Calculated properties

Compound & Space group & Theory & Electron occupation of the 3p subshell per sulfur atom & VBM-referenced center of mass of the occupied S 3p partial DOS [eV] \\
\hline
In₁₀Pb₆S₂₁ & C2/m & DFT (r2SCAN) & 4.7 & -2.34 \\